Computed values

PBE0-D3(BJ) on r²SCAN+rVV10 geometries predicts that the reaction Ge-S + HBr → Ge-Br + H-S of one molecule with one Ge-S bond in amorphous GeS2 (at one 2.21 Å bond picked for a low transition state, with the attacked Ge bonded to 4 S, and the leaving S to 2 Ge at an angle of 99° to the bond) (remark: not checked against measurements; a learned potential made the glass) has an insertion energy of the intact molecule from the gas phase to a site beside the bond in the empty glass of -0.51 eV. r2SCAN meta-GGA gives an O vacancy with 2 N in place of 2 O beside it near the interface of amorphous Al2O3 on amorphous SiO2 (1.2 Å into the amorphous Al2O3 from interface 1) (remark: one site in one model; one charge is only metastable; the glass itself may hold the carrier; includes a wider rearrangement of the stack; the same calculation in HSE06 missed its lab check) a +2/+1 trap level above the valence band edge of amorphous Al2O3 of -0.97 eV. HSE06 (relaxed in HSE06) predicts that oxygen vacancy (V_O) in amorphous indium tungsten zinc oxide with In:W:Zn = 3:1:2 (site average) (remark: a learned potential made the glass; not checked against measurements; the RPA puts such levels lower in energy; single trapped electrons weren't searched, and may be lower in hybrids; some of its traps are shallow in r2SCAN, and may ionise in a larger cell; at some sites another trap is over 1 eV lower) has a charge-state transition level (2+/0) under the CBM of 0.26 eV and an energy of the conduction band minimum relative to the (+2/0) transition level, after any downhill hop at each charge of 0.19 eV. rev-vdW-DF2 gives the band of the antisymmetric Ru-C stretch of CH bonded to two C and Ru (2 modes per cell) at the reacting site after the step RuCp2 → Ru(C5H5)* + C5H5* on bare Cu(111) (0.9 nm² cell) (remark: the product may have lower forms) an avg. bond length (stretching bonds) of 2.168 angstrom. r2SCAN meta-GGA gives a vacancy–S defect pair (V_Al–S_N) in AlN (energetically preferred configuration in each charge state) (remark: not checked against measurements) a minimum principal component of the elastic dipole tensor for q = 0 (positive = expansive) of 10.3 eV, a P2 (q = 0), elastic dipole tensor eigenvalue with P1 ≤ P2 ≤ P3 (positive for expansion) of 14.1 eV and a largest principal value of the elastic dipole tensor in charge state 0 (positive for lattice expansion) of 16.9 eV. DFT (PBEsol) predicts that WC (No. 187) (WC-type phase, compressed in the [10-10] direction under uniaxial stress conditions) (remark: past the first instability in r2SCAN) has a σ_true (compression positive) at compressive strain ε = 16% of 103.0 GPa, a σ_true (compression positive) at compressive strain ε = 16.5% of 101.8 GPa, a σ_true (compression positive) at compressive strain ε = 17% of 99.9 GPa and a σ_true (compression positive) at compressive strain ε = 18% of 85.7 GPa. ωB97M-V/C-PCM//B3LYP-D4 predicts that the aqueous cleavage of the Si-Si bond of Si(OH)3-Si(SiH3)3 (a cluster model of silicon) by HF2⁻ (3 further explicit waters, etchant at 1 mol/L, associative path) (remark: this method missed its lab check) has an overall free-energy barrier ΔG‡ (25 °C, largest climb from the reactants or any earlier minimum) of 49.0 kJ mol⁻¹ and a log10(k_Eyring/s⁻¹) per bond at 25 °C with 1 mol/L etchant of 4.2. RPBE on rescaled r²SCAN geometries gives a suspended (0001)-oriented film, 0.72 nm in thickness, of TaN (No. 187) (5 atomic layers, Ta-terminated on both sides, ordered F adlayer of 6.7 atoms/nm² on the top surface) (remark: this method missed its lab check on elements' work functions) a work function Φ averaged over both faces of 4.66 eV. RPBE on rescaled r²SCAN geometries predicts that interstitial B paired with Ti substituting for Mo in Mo (No. 229) (108 atoms in the defect-free supercell) (remark: not checked against measurements; the interaction reaches far, so further shells and periodic images may matter) has a binding energy (most stable structure identified, positive for attraction and negative for repulsion) of 0.078 eV. HSE06-D3(BJ)//r²SCAN+rVV10 gives the reaction O-Zr(C5H5)(NMe2)2* → O-ZrH(C5H5)(NMe2)* + MeN=CH2 (β-hydride elimination; following O-H* + ZrCp(NMe2)3 → O-Zr(C5H5)(NMe2)2* + HNMe2; the grafted Zr is bonded to two O of the surface) on hydroxylated monoclinic ZrO2(-111), with 4.5 bridging OH per nm² (1.33 nm² cell) (remark: not checked against measurements) an E_rxn to fully separated products of 1.79 eV, a reaction energy ΔE before by-product desorption, products adsorbed of 0.90 eV and an energy required to desorb the gaseous product of 0.89 eV. RPBE gives Ru diffusion in fcc Rh (bulk) (remark: the same calculation in r2SCAN missed its lab check; not relaxed in its magnetic state) a migration energy of the Ru–vacancy pair on Rh sites of 2.08 eV. rev-vdW-DF2 gives the deposition of solid W from W(CO)6 vapor and 18/5 equiv of gaseous CH3CH(CH3)OH with 24/5 CH3C(CH3)O and 12/5 CO2 as gaseous byproducts (remark: this method missed its lab check, putting depositions too far uphill) a reaction energy (electronic) of -0.70 eV, a reaction free energy at 200 °C with each gas at 1 bar of -2.80 eV, a reaction free energy at 300 °C with each gas at 1 bar of -3.19 eV and a reaction free energy at 400 °C with each gas at 1 bar of -3.58 eV. PBEsol ΔSCF on r²SCAN+rVV10 geometries predicts that an N atom (bonded to 2 C and Si) of intact adsorbed SiH2(NEt2)2 on pristine (010) facet of Pnma NiSi (smallest lattice constant b) (adsorbed at a surface density of 0.44 × 10¹⁴ per cm²) (remark: its lab check passed, but had no case like this; the thin slab distorts; the surface is metastable, as it has a lower form) has a N 1s core-level binding energy (CLBE, Fermi-level reference, aligned to one measured peak) of 398.82 eV. HSE06 hybrid DFT predicts that an interface-adjacent O vacancy in the SiO2/4H-SiC(1-100) heterostructure (0.4 Å from interface 1 in a-SiO2, coordinated by 2 Si) (remark: one site in one model; its rebonding leaves an atom further out short of a bond; involves a charge that breaks a bond of the interface's own; this method missed its lab check; includes rebonding) has a mass-weighted atomic displacement on charge capture or emission, ΔQ (0/-1) of 13.0 amu^½ Å. r2SCAN meta-GGA predicts that layered hexagonal (held flat) Zn0.67Mg0.33O with Ge on 4.17% of the cation sites and compensating vacancies on 4.17% of the cation sites (stress-free, one quasi-random Zn28Mg16Ge2O48 cell) (remark: not checked against measurements) has a relative energy with respect to the wurtzite phase of 22.1 meV per formula unit. LAK on r²SCAN geometries predicts that InN (P63mc) with C on 2.78% of the In sites (8.9×10²⁰ cm⁻³) (periodic array of neutral dopants, at the undoped r2SCAN lattice, site symmetry m, no spin-orbit coupling) (remark: not checked against measurements) has a zone-folding-corrected Fermi velocity ratio vF(doped)/vF(undoped band) of 0.87, a Fermi-surface spectral weight of the unfolded band of 77 %, a relative C weight in the band's Fermi-surface states of 2.4 % and a host band weight on the substitution site before doping (at the Fermi surface) of 1.1 %. DD-RSH-CAM + a hydrogenic model with r²SCAN's band mass gives a Re atom occupying an In lattice site (Re_In) in InN (remark: an unsure finite-size correction; spin-orbit coupling matters here, and is left out; less sure for a partly filled d or f shell; this method missed its lab check) a charge-state transition level (4+/3+) referenced to the VBM of 0.60 eV, a charge-state transition level (4+/3+) under the CBM of 0.09 eV, a charge-state transition level (3+/2+) referenced to the VBM of 0.63 eV, a charge-state transition level (3+/2+) under the CBM of 0.05 eV, a charge-state transition level (2+/+) referenced to the VBM of 0.66 eV and a charge-state transition level (2+/+) under the CBM of 0.02 eV. DFT (PBEsol) gives interfacial Ge in the Rh(111)/N-TiN(111) coincidence interface (N-terminated TiN) (one impurity atom per 1.00 nm², near-coincidence match of 16:13 surface cells, in-plane rotation 13.9°, misfit accommodated by straining TiN -0.4% and -0.4%) (remark: not checked against measurements; an idealized interface, with no sites tried inside the TiN) a segregation energy at the preferred site with respect to the substitutional position in bulk Rh (negative = exothermic) of -0.18 eV. DFT (PBEsol) gives the band of the O-H stretch of weakly hydrogen-bonded OH bonded to Si (the higher in wavenumber of 2 such; one mode per cell) at the reacting site before the step O-HfI3* + H2O → O-HfI2(OH)* + HI (earlier: HfI4 binds at O-H and loses I as HI) on α-cristobalite SiO2(101) with a single-silanol density of 4.9 nm⁻² (slab model with a cell area of 1.6 nm²) (remark: not checked against measurements; rough, from few k-points) an IR band intensity per simulation cell (sum over both field directions parallel to the surface) of 450 km/mol. HSE06 hybrid DFT gives Al on Bi's site in rhombohedral Bi2Se3 (R-3m) (remark: a further charge may be stable; this method missed its lab check) an only thermodynamically stable charge state of 0.00 e. rev-vdW-DF2//r²SCAN+rVV10 predicts that diamond(111), with one H on each top C atom, after replacing 1.1 H per nm² by F (in-plane supercell area: 0.88 nm2) (remark: r2SCAN+rVV10 missed its lab check on level shifts) has a modification-induced vacuum level shift, measured against the potential deep inside the slab of 0.30 eV. r2SCAN meta-GGA gives interstitial O defect near the a-Al2O3/β-Ga2O3 interface with (-201) orientation (distance to interface 1 = 3.1 Å, in a-Al2O3, local coordination 2 Al + 1 O at q = +2, 3 Al at q = -2) (remark: one site in one model; its depth differs with its charge; the same calculation in HSE06 missed its lab check) an ε(+1/0) above the β-Ga2O3 valence band maximum of 1.31 eV. HSE06 on r²SCAN geometries gives an In atom (neighbours O at 2.07, 2.09, 2.09 and 2.12 Å; nearest metal In at 3.21 Å; 2.21 Å from the defect) at an O vacancy (charge +2; the missing O was bonded to 3 In; nearest metals In at 2.2 Å, In at 2.4 Å, In at 2.7 Å, Zn at 2.9 Å and In at 3.4 Å) in amorphous In-Zn-O with In:Zn = 5:1 (remark: such values missed their lab check, which had only other elements; a learned potential made the glass) a nuclear quadrupole interaction constant C_Q(¹¹⁵In) of 393 MHz and a η (EFG) of 0.42. PBEsol at r²SCAN's lattice gives a H–vacancy defect pair (H_i–V_O) in ZrSiO4 (No. 141) (charge state -3, C1 symmetry) a d(H–Si) at the defect of 1.794 angstrom.